Task: estimate the LDA result for Sr2CaAl7 (P-4m2).
Answer: volume 23.2 Å³ per atom

Task: estimate the rev-vdW-DF2 result for trigonal Nb$_{2}$ZrSeTe$_{5}$ (P3m1, No. 156).
Answer: volume 26.7 Å³ per atom

Task: estimate the mTASK result for rhombohedral GaAl$_{4}$P$_{4}$Sb (R3m, No. 160).
Answer: calculated band gap 0.94 eV

Task: estimate the MGGAC result for trigonal TiPt$_{4}$S$_{4}$Se$_{6}$ (P3m1, No. 156) (remark: doubtful: the gap is so narrow that the bands may be crossed or inverted).
Answer: calculated smallest direct gap 0.138 eV

Q: What does PET-OMat-S (machine-learned potential) give for trigonal MgPb$_{3}$Sn$_{2}$Se$_{6}$ (magnesium lead tin selenide) (P3m1, No. 156)?
A: The elastic constant C44 is 35.67 GPa, the Poisson's ratio (Hill average) is 0.293, the longitudinal speed of sound in a polycrystal is 3.382 km/s, the transverse speed of sound in a polycrystal is 1.829 km/s and the elastic Debye temperature is 200.8 K.

Q: What does HSE06 give for monoclinic SrCuMnGe$_{2}$ (strontium copper manganese germanide) (C2, No. 5) (remark: not the ground state)?
A: The density of states within about 0.4 eV of the Fermi level is 0.290 states/eV per atom, the spin polarisation near the Fermi level is 6.49 % and the largest spin moment on one atom is 3.943 μB.

Q: What does WC give for Ag2ZnSiSSe3 (Cm)?
A: The volume is 22.7 Å³ per atom.

Q: What does r2SCAN give for orthorhombic LaSc$_{3}$As$_{4}$ (lanthanum scandium arsenide) (Cmmm, No. 65)?
A: The calculated band gap is 0.00 eV.

Q: What does r2SCAN give for tetragonal Rb$_{2}$TeCl$_{4}$Br$_{2}$ (I4/mmm, No. 139) (-0.8% axial strain in the [110] direction)?
A: The volume is 32.0 Å³ per atom.

Task: estimate the PBEsol result for trigonal ScAgS$_{2}$ (scandium silver sulfide) (P3m1, No. 156).
Answer: volume 20.1 Å³ per atom

Task: estimate the HISS+SOC result for Ca2RuCoSn4 (Amm2) (+1.5% biaxial strain in the (001) plane, other dimensions held).
Answer: calculated band gap 0.00 eV

Task: estimate the LDA result for Mn4Rh4Ir3PtSi4 (P-43m).
Answer: density of states within about 0.4 eV of the Fermi level 0.722 states/eV per atom, spin polarisation near the Fermi level -25.44 % and largest spin moment on one atom 3.442 μB

Q: What does RPA@r2SCAN give for trigonal YSc$_{2}$O$_{3}$ (yttrium scandium oxide) (P$\bar{3}$m1, No. 164)?
A: The energy of formation is -3.04 eV per atom.

Task: estimate the HSE12 result for Pb2Cd2S3Te (Amm2).
Answer: calculated band gap 1.75 eV

Q: What does PET-MAD-S 1.6 (machine-learned potential) give for orthorhombic Na$_{2}$TlInCl$_{4}$ (sodium thallium indium chloride) (Imma, No. 74) (remark: without LO-TO splitting)?
A: The top optical phonon is 177 cm⁻¹.

Task: estimate the PET-OMAD-S (machine-learned potential) result for monoclinic YScTl$_{2}$Te$_{4}$ (yttrium scandium thallium telluride) (P2/m, No. 10).
Answer: shear modulus (Hill average) 20.59 GPa, Young's modulus (Hill average) 51.92 GPa, Poisson's ratio (Hill average) 0.261, longitudinal speed of sound in a polycrystal 3.028 km/s, transverse speed of sound in a polycrystal 1.722 km/s and elastic Debye temperature 180.5 K